Simulation summary

monoclinic Cd2Hg2Se2STe (No. 6) | r²SCAN | ΔHf -0.5 eV atom⁻¹
monoclinic V2MoO8 (No. 8) | r²SCAN+rVV10 (remark: doubtful: it includes the strain energy of another functional's geometry) | ΔHf -2.4 eV atom⁻¹
rhombohedral RbNCO (No. 160) | vdW-DF2 | ΔHf -1.2 eV atom⁻¹
monoclinic Li2AlCoO4 (No. 10) | N12 | ΔHf -2.1 eV atom⁻¹
HfZrPdZn (P4mm) | SCAN+rVV10 (remark: doubtful: it includes the strain energy of another functional's geometry) | ΔHf -0.5 eV atom⁻¹
HfVS2Se2 (C2/m) | r²SCAN+rVV10 | ΔHf -1.3 eV atom⁻¹
rhombohedral Sr2AuN (No. 166) | HSE | ΔHf -0.6 eV atom⁻¹
ScCuTe2 (P-421m) | r²SCAN+D3(BJ) | ΔHf -0.9 eV atom⁻¹